Simulation summary

We ran hybrid DFT (HSE06) on C on Si's site near the interface of nitrided SiO2 on 4H-SiC(11-20) (2.3 Å into the 4H-SiC from interface 2, at a site bonded to 3 C + 1 N) (remark: one site in one model; one charge is only metastable; this method missed its lab check; includes rebonding) and found that its vertical level above valence band of 4H-SiC (charge -1 to 0) is 1.85 eV, its relaxation energy after the vertical transition (charge -1 to 0) is 1.44 eV and its mass-weighted displacement ΔQ between the charge states (0/-1) is 5.4 amu^½ Å.